Computed values

Q: What does DFT-LDA give for a (110) thin film of CoFe (thickness: approx. 12 Å)?
A: The density of states within about 0.2 eV of the Fermi energy is 0.845 states/eV per atom, the spin polarization near E_F is -56.50 % and the maximum atom-resolved spin moment is 2.695 Bohr magnetons.